Formula, System, Method, Remark, Relaxation contribution to the Al 2p3/2 chemical shift with respect to the substrate peak [eV]
AlN(0001) with 0.75 F per top-layer Al atom, "surface Al atom (bonded to 3 N and F; 1.8 Å below the adsorbate-free surface's top heavy atom) beside intact adsorbed acetic acid, surface concentration Γ = 1.00 nm⁻²", r²SCAN ΔSCF on r²SCAN+rVV10 geometries, "its lab check passed, but had no case like this; the slab has an unscreened polarization field; a bond of the surface opens", 0.29